La2MgReO6 (space group P21/c); DFT-r2SCAN; formation energy per atom -3.0 eV/atom
MoMn2FeB (space group Cmcm); DFT-r2SCAN; net magnetic moment μ 0.0 μB/atom